Simulation summary

Crystal	Symmetry	Case	Method	Volume [Å³ per atom]
BaSr2SnC	P4/mmm	-	LAK	32.8
HfAu	P4/nmm, No. 129	-	DFT-PBEsol	18.7
HfPd3Zn2	P4/mmm	-	hybrid DFT (HSE06)	15.7
KNaGa2Si2	P4mm, No. 99	-	DFT-PBEsol	22.9
TiRh7	Fm-3m, No. 225	-	r2SCAN+rVV10	13.8
HgP2	Pna21, No. 33	uniaxially strained by -1.5% along [001]	DFT-PBEsol	22.4
stannite-type Ag2ZnGeS4	-	-	vdW-DF2	24.0
ScHfRu2	Immm, No. 71	-	PET-OMat-S (machine-learned potential)	16.7